Simulation summary

formula & case & method & remark & core-level O 1s binding energy (from the vacuum level of the adsorbate-free surface, calibrated to one measured line) [eV] & core-level O 1s binding-energy shift (relative to the substrate's own line) [eV] & initial-state part of the O 1s shift (relative to the substrate's own line) [eV] & final-state (screening) part of the O 1s shift (relative to the substrate's own line) [eV] \\
\hline
hydroxylated (001) face of monoclinic-phase HfO₂ bearing 7.6 bridging OH groups per square nanometer & surface O atom (bonded to 2 Hf, and to Al of the adsorbate; 0.2 Å below the adsorbate-free surface's top heavy atom) beside intact adsorbed AlCl3, areal coverage of 0.95 per square nanometer & r2SCAN ΔSCF on r2SCAN+rVV10 geometries & its lab check passed, but had no case like this; at best metastable, as a reacted form is lower & 535.74 & 0.44 & -0.02 & 0.46 \\